Al₂Ge₂O₇ (C2/c, #15) by harmonic phonons in HSE06 (as a correction to r2SCAN's) -> per-axis RMS thermal displacement of O atoms at 298 K from HSE06 0.086 Å, average vibrational frequency of oxygen atoms with the HSE06 hybrid functional 515 1/cm
La₃FeO₆ (Cmc2₁, #36) by harmonic phonons in HSE06 (as a correction to r2SCAN's, with PBEsol+U's Born charges) -> per-axis RMS thermal displacement of O atoms at 298 K from HSE06 0.089 Å, average vibrational frequency of oxygen atoms with the HSE06 hybrid functional 366 1/cm
Sr₂MnTaO₆ (C2/m, #12) by harmonic phonons in HSE06 (with PBEsol+U's Born charges) -> per-axis RMS thermal displacement of O atoms at 298 K from HSE06 0.094 Å, average vibrational frequency of oxygen atoms with the HSE06 hybrid functional 410 1/cm